Simulation summary

* Ti2Ni4Ga3 [C2/m]: DFT-r2SCAN mean Bader charge on titanium atoms 1.40 e, mean Bader charge on nickel atoms -0.66 e, mean Bader charge on gallium atoms -0.06 e
* AcHCl2 [P2_1/m]: DFT-r2SCAN mean Bader charge on actinium atoms 2.20 e, mean Bader charge on hydrogen atoms -0.67 e, mean Bader charge on chlorine atoms -0.77 e
* sodium tungsten oxide Na2W2O7 [Cmc2_1]: DFT-r2SCAN mean Bader charge on sodium atoms 0.90 e, mean Bader charge on tungsten atoms 3.13 e, mean Bader charge on oxygen atoms -1.15 e
* C20H16ClNO [P-1]: r2SCAN+rVV10 mean Bader charge on carbon atoms 0.07 e, mean Bader charge on hydrogen atoms 0.08 e, mean Bader charge on oxygen atoms -1.20 e, mean Bader charge on nitrogen atoms -1.28 e, mean Bader charge on chlorine atoms -0.28 e
* Sr2Pt4Sn3Si [P-4m2]: DFT-r2SCAN mean Bader charge on strontium atoms 1.44 e, mean Bader charge on platinum atoms -1.25 e, mean Bader charge on tin atoms 0.58 e, mean Bader charge on silicon atoms 0.41 e
* yttrium cobalt nickel germanide Y2CoNiGe4 [Amm2]: DFT-r2SCAN mean Bader charge on yttrium atoms 1.71 e, mean Bader charge on cobalt atoms -0.57 e, mean Bader charge on nickel atoms -0.59 e, mean Bader charge on germanium atoms -0.56 e
* Au-Nb-Ga compound Au2NbGa [P4/mmm]: DFT-r2SCAN mean Bader charge on gold atoms -0.82 e, mean Bader charge on niobium atoms 1.14 e, mean Bader charge on gallium atoms 0.50 e
* Sr-In-Al compound SrIn2Al2 [I4/mmm]: DFT-r2SCAN mean Bader charge on strontium atoms 1.39 e, mean Bader charge on indium atoms -1.16 e, mean Bader charge on aluminum atoms 0.46 e
* Sr-Ir-Ga compound SrIrGa5 [P4/mmm]: DFT-r2SCAN mean Bader charge on strontium atoms 1.21 e, mean Bader charge on iridium atoms -1.42 e, mean Bader charge on gallium atoms 0.04 e
* Ta-Rh-Cu compound Ta2RhCu [P4mm]: DFT-r2SCAN mean Bader charge on tantalum atoms 0.72 e, mean Bader charge on rhodium atoms -0.98 e, mean Bader charge on copper atoms -0.46 e
* yttrium tantalum boride YTaB4 [P6/mmm]: DFT-r2SCAN mean Bader charge on yttrium atoms 1.43 e, mean Bader charge on tantalum atoms 1.63 e, mean Bader charge on boron atoms -0.76 e
* zinc aluminum telluride ZnAl2Te4 [Fd-3m]: r2SCAN+rVV10 mean Bader charge on zinc atoms 0.60 e, mean Bader charge on aluminum atoms 1.98 e, mean Bader charge on tellurium atoms -1.14 e
* C8H8F6N2O4S2 [Cc]: r2SCAN+rVV10 mean Bader charge on carbon atoms 0.72 e, mean Bader charge on hydrogen atoms 0.12 e, mean Bader charge on oxygen atoms -1.37 e, mean Bader charge on nitrogen atoms -1.32 e, mean Bader charge on sulfur atoms 2.71 e, mean Bader charge on fluorine atoms -0.67 e
* Ba-Ni-Ir-Cu compound BaNiIrCu [R3m]: DFT-r2SCAN mean Bader charge on barium atoms 1.27 e, mean Bader charge on nickel atoms -0.17 e, mean Bader charge on iridium atoms -0.98 e, mean Bader charge on copper atoms -0.12 e
* hafnium molybdenum phosphide HfMoP [P-62m]: DFT-r2SCAN mean Bader charge on hafnium atoms 1.57 e, mean Bader charge on molybdenum atoms -0.04 e, mean Bader charge on phosphorus atoms -1.53 e
* copper tantalum fluoride CuTa2F12 [P-1]: r2SCAN+U+rVV10 mean Bader charge on copper atoms 1.52 e, mean Bader charge on tantalum atoms 3.28 e, mean Bader charge on fluorine atoms -0.67 e
* rhodium chromium germanide Rh2CrGe [Fm-3m]: DFT-r2SCAN mean Bader charge on rhodium atoms -0.62 e, mean Bader charge on chromium atoms 0.95 e, mean Bader charge on germanium atoms 0.29 e
* CaNiAl [Pbcm]: DFT-r2SCAN mean Bader charge on calcium atoms 1.28 e, mean Bader charge on nickel atoms -2.17 e, mean Bader charge on aluminum atoms 0.88 e
* Fe(BF4)F [C2/c]: r2SCAN+U mean Bader charge on iron atoms 1.64 e, mean Bader charge on boron atoms 2.52 e, mean Bader charge on fluorine atoms -0.83 e
* Ti-Zn-Al compound Ti9ZnAl2 [P4/mmm]: DFT-r2SCAN mean Bader charge on titanium atoms 0.48 e, mean Bader charge on zinc atoms -1.56 e, mean Bader charge on aluminum atoms -1.37 e
* CoSb2O3Br2 [P-1]: r2SCAN+U+rVV10 mean Bader charge on cobalt atoms 1.35 e, mean Bader charge on antimony atoms 1.88 e, mean Bader charge on oxygen atoms -1.29 e, mean Bader charge on bromine atoms -0.61 e
* Mg-Mn-Ni compound Mg2MnNi3 [P6_3/mmc]: DFT-r2SCAN mean Bader charge on magnesium atoms 1.57 e, mean Bader charge on manganese atoms 0.03 e, mean Bader charge on nickel atoms -1.06 e
* Y2Zn16Si [R3m]: DFT-r2SCAN mean Bader charge on yttrium atoms 1.62 e, mean Bader charge on zinc atoms -0.17 e, mean Bader charge on silicon atoms -0.59 e
* Cs2PtPo2 [Immm]: r2SCAN+rVV10 mean Bader charge on cesium atoms 0.73 e, mean Bader charge on platinum atoms -0.61 e, mean Bader charge on polonium atoms -0.42 e